Calculated properties

We ran PBEsol on monoclinic yttrium scandium germanide Y3ScGe4 [#8] and found that its calculated VBM–CBM gap is 0.00 eV.

When trigonal B2NP [#156] (pressure: 8 GPa) is calculated with SCAN, the calculated VBM–CBM gap is 0.45 eV.

We ran PBEsol on hexagonal scandium aluminum nitride ScAl2N3 [#187] (ε_[1-100] = -1.5%, uniaxial) and found that its calculated VBM–CBM gap is 2.28 eV.

When orthorhombic intermetallic Ti2AgAl3 [#65] (biaxially strained by +1.5% in the (010) plane) is calculated with HSE06, the calculated VBM–CBM gap is 0.00 eV.

We ran HSE06 on α-vanadium pentoxide (biaxially strained by +3% in the (100) plane) and found that its calculated VBM–CBM gap is 3.60 eV. Experimentally, unstrained V2O5 (Pmmn) has a band gap of 2.34 eV.

We ran HSE06 on monoclinic LaCO [#12] and found that its calculated VBM–CBM gap is 4.50 eV.

We ran PBEsol on tetragonal GaAl2BN4 [#82] (pressure: 8 GPa) and found that its calculated VBM–CBM gap is 3.00 eV.

We ran HSE06 on CaBi2O4 [C2/m] and found that its calculated VBM–CBM gap is 2.91 eV.